Computed values

Within GW (G₀W₀@r2SCAN), PbH4 (space group C2/c) is found to have a computed min. direct gap of 6.213 eV. Within DD-r2SCANH, monoclinic CaO6V2 (space group C2/m) (-1.5% uniaxial strain along [010]) is found to have a computed min. direct gap of 5.538 eV.